Simulation summary

the aqueous cleavage of the Si-N bond of Si(CH3)(OH)2-NHSiH3 (a cluster model of SiCN) by H2F3⁻, 3 further explicit waters, etchant at 1 mol/L, an alternative to the lowest path found, associative path
functional: ωB97M-V/C-PCM//B3LYP-D4
remark: this method missed its lab check; ωB97M-V's Si-N barriers are far below those from measured etch rates
Gibbs energy barrier at 25 °C (largest rise from the reactants or any minimum reached first): 68.4 kJ/mol